Simulation summary

Within r²SCAN+rVV10//rev-vdW-DF2, CH3CHCH adsorbed on Co/Si-terminated CoSi(100) (remark: the same calculation in rev-vdW-DF2 missed its lab check; the slab's lower magnetic state isn't used) is found to have a formation energy (against CH4(g) and H2(g)) of 2.04 eV.

Within DFT (r2SCAN), O at an interstitial site in a-InGaZnO4 (at a site where it rests at charge 0 as a peroxide ion, with O bonded to Zn at 1.94 Å, In at 2.19 Å, and O bonded to In at 2.16 Å, In at 2.20 Å, In at 2.30 Å, Fermi level at the conduction band minimum, against ½O2) (remark: a learned potential made the glass; not checked against measurements, and a related check on crystals missed; a single hole may be bound too weakly; one site in one model) is found to have a formation energy (charge -1) of 0.10 eV.

surface-bound RuO on aluminum-terminated RuAl(100) was studied in rev-vdW-DF2 (remark: this method missed its lab check), where its formation energy (against Ru(s), H2O(g) and H2(g)) equals 0.86 eV.

Within rev-vdW-DF2, Ru(hfac)2(CO) adsorbed on Ru(0001) (hfac: hexafluoroacetylacetonate) (remark: this method missed its lab check) is found to have a formation energy (against Ru(s), CH4(g), H2O(g), HF(g) and H2(g)) of 17.39 eV.

amorphous Ti47N33O20 with one titanium atom removed (mean over sites) was studied in PBEsol on r²SCAN geometries (remark: not checked against measurements; a learned potential made the glass; sites were chosen for an easy hop of the host's atom), where its formation energy (against bulk Ti) equals 2.65 eV.

the C2 adsorbate on the Al/Co-terminated CoAl(110) facet was studied in rev-vdW-DF2 (remark: this method missed its lab check; the program warned about an electronic state), where its formation energy (against CH4(g) and H2(g)) equals 3.45 eV.

Within optB88-vdW//rev-vdW-DF2, SiCl on the Si-terminated PtSi(011) surface (axes b < a < c) (remark: the same calculation in rev-vdW-DF2 missed its lab check; some starts fell apart, so it may be short-lived) is found to have a formation energy (against SiH4(g), HCl(g) and H2(g)) of -1.20 eV.

Within HISS, interstitial hydrogen close to the interface between Al2O3 and GaN(0001) (5.1 Å into the GaN from interface 2, the N face, (000-1), of GaN against Al2O3, bonded to 1 N at charge +1, bonded to 3 Ga at charge -1, Fermi level at the VBM of GaN, against H2 molecules) (remark: one site in one model; not checked against measurements) is found to have a formation energy (charge +1) of -1.18 eV, a formation energy (charge 0) of 3.13 eV and a formation energy (charge -1) of 5.46 eV.

Within RPBE//rev-vdW-DF2, Al(CH3CH(CH2)CH3)(acac) adsorbed on Al/Ir-terminated IrAl(110) (acac: acetylacetonate) (remark: the same calculation in rev-vdW-DF2 missed its lab check) is found to have a formation energy (against Al(s), CH4(g), H2O(g) and H2(g)) of 7.32 eV.

nitrogen substituting for oxygen in amorphous indium gallium oxide with In:Ga = 3:1 (at an O site originally bonded to Ga at 1.89 Å, Ga at 1.98 Å, In at 2.15 Å, In at 2.45 Å, Fermi level at the conduction band minimum, against ½N2 and ½O2) was studied in DD-PBE0 (remark: a learned potential made the glass; not checked against measurements, and a related check on crystals missed; one site in one model), where its formation energy (charge +1) equals 5.03 eV and its formation energy (charge -1) equals 3.75 eV.

Mo(NH3)(PF3)2 adsorbed on Mo/N-terminated β-Mo2N(001) was studied in RPBE//rev-vdW-DF2 (remark: the same calculation in rev-vdW-DF2 missed its lab check; some starts fell apart, so it may be short-lived), where its formation energy (against Mo(s), HF(g), PH3(g), NH3(g) and H2(g)) equals -2.56 eV.

Within rev-vdW-DF2, cyclo[CH(SiH2)CHCHCHCH] adsorbed on Ni-terminated δ-Ni2Si(100) (axes b < a < c) (remark: this method missed its lab check) is found to have a formation energy (against SiH4(g), CH4(g) and H2(g)) of 3.00 eV.